Calculated properties

- bare Pd(100), recoil ejection of Pd from the surface, kick along the outward normal to the Pd atom, which has 8 Pd-Pd bonds to the surface and is outermost, 1.21 nm² cell at 0 K, one trajectory after a recoil of 5.426 eV: r²SCAN molecular dynamics local moment μ_Pd (within atomic spheres, t = 172.54 fs) 0.16 μB, local moment μ_Pd (within atomic spheres, t = 220.54 fs) 0.14 μB